SevenNet-0 (machine-learned potential) run on GeSi13 in No. 160 finished: bulk modulus K = 93 GPa
PBE+D3(BJ) run on 2H-vanadium disulfide in No. 194, free-standing 2D crystal, 3 ML finished: density of electronic states g(E) within roughly 0.2 eV on either side of the Fermi level = 0.365 states/eV per atom, degree of spin polarisation around EF = -27.19 %, max. atomic spin moment ms = 0.790 μ_B